First-principles data

When vanadium carbide in Fm3̄m, No. 225 (tensile axis ∥ [100], all other σij = 0) is calculated with r2SCAN (remark: past the first instability in r2SCAN), the strain energy (at 5% tensile strain) is 34.8 meV/atom, the strain energy (at 7.5% tensile strain) is 71.3 meV/atom, the strain energy (at 10% tensile strain) is 115.4 meV/atom, the strain energy (at 12.5% tensile strain) is 164.5 meV/atom, the strain energy (at 15% tensile strain) is 216.0 meV/atom and the strain energy (at 17.5% tensile strain) is 268.2 meV/atom.
When scandium trialuminide in Pm3̄m, No. 221 (L1_2 phase, under uniaxial tensile stress along [221]) is calculated with r2SCAN, the strain energy (at 1% tensile strain) is 1.0 meV/atom, the strain energy (at 2.5% tensile strain) is 6.1 meV/atom, the strain energy (at 5% tensile strain) is 22.5 meV/atom, the strain energy (at 7.5% tensile strain) is 46.1 meV/atom, the strain energy (at 10% tensile strain) is 73.4 meV/atom and the strain energy (at 12.5% tensile strain) is 102.1 meV/atom.
When ruthenium in Fm3̄m, No. 225 ([100] compression with full transverse and shear relaxation) is calculated with r2SCAN (remark: run without spin, though a magnetic state lies lower at the highest stress), the strain energy (at 0.8% compressive strain) is 1.0 meV/atom, the strain energy (at 2% compressive strain) is 5.9 meV/atom, the strain energy (at 4% compressive strain) is 24.3 meV/atom, the strain energy (at 6% compressive strain) is 57.6 meV/atom and the strain energy (at 8% compressive strain) is 107.3 meV/atom.
When boron arsenide in F4̄3m, No. 216 (under (110)[11̄0] shear, all other stress components relaxed) is calculated with r2SCAN, the strain energy (at 1.4% shear strain) is 0.9 meV/atom, the strain energy (at 3.5% shear strain) is 5.8 meV/atom, the strain energy (at 7% shear strain) is 23.1 meV/atom, the strain energy (at 10.5% shear strain) is 51.8 meV/atom, the strain energy (at 14% shear strain) is 91.3 meV/atom and the strain energy (at 17.5% shear strain) is 140.6 meV/atom.